formula, space group, system, method, remark, result
Mo5RuRhAl, #25, -, HSE06, -, V/N 14.7 Å^3/atom
Zr3ScFe2Pd2, #107, -, PBEsol+DMFT, -, calculated bandgap 0.00 eV
In3GaAl2As6, #156, -, vdW-DF-C09, doubtful: the gap is so narrow that the bands may be crossed or inverted, calculated lowest direct bandgap 0.125 eV
NbMo2Pt, P4/mmm, -, PBEsol, -, lowest ω_opt(Γ) (< 0 if imaginary) 137.5 cm-1
Zn4SSeTe2, #121, -, Stillinger-Weber (force field), -, B_0 82 GPa
BeCdZn3Se5, #44, -, HSE06, -, calculated lowest direct bandgap 2.370 eV
Cu2MgSiS3Te, #8, -, LDA, -, ΔH_f -0.64 eV atom⁻¹
SrPbCu2P2, #164, -, HSE06, -, B_0 72 GPa
CsMg4Sb3, #123, at 2 GPa, HISS+SOC, -, lowest ω_opt(Γ) (< 0 if imaginary) 51.04 cm-1
Ta2NiAl3, #166, -, r2SCAN, -, V/N 14.6 Å^3/atom
NaBaAgHfSe4, #82, -, optB88-vdW, -, calculated lowest direct bandgap 1.639 eV
Mg3BN3, P63/m, -, rSCAN, -, ΔH_f -1.08 eV atom⁻¹
AlPSe4, #82, -, PBEsol, -, isotropically averaged refractive index n(λ → ∞) 2.703
BaCuSiGe2, I4mm, -, PBEsol, -, mean density of states in a window of roughly ±0.2 eV centred on E_F 0.194 states/eV per atom; ħω_p (directional average) 5.003 eV; Drude ħω_p (ab-plane component) 5.899 eV; orientation-averaged ρλ product 20.44 10⁻¹⁶ Ω m²; (ρλ)_ab 15.19 10⁻¹⁶ Ω m²
InGa2P2Sb, #8, -, PET-OMAD-S (machine-learned potential), -, B_0 62 GPa
YAgAs, #194, -, HSE06, -, mean density of states in a window of roughly ±0.2 eV centred on E_F 0.485 states/eV per atom